With PBEsol, we obtain for Al0.75Sc0.25N (wurtzite), Zn content 8.33% and Ti content 8.33% of cation sites (stress-free, one quasi-random Al28Sc12Ti4Zn4N48 cell) a low-frequency dielectric constant for E ⊥ c, clamped cell of 10.69 and a static k value along c at fixed strain of 15.24.

Calculations on wurtzite AlN with Mg on 25% of the cation sites and Zr on 25% of the cation sites (stress-free, one quasi-random Al24Mg12Zr12N48 cell) with LDA yield a low-frequency dielectric constant for E ⊥ c, clamped cell of 10.54 and a static k value along c at fixed strain of 17.62.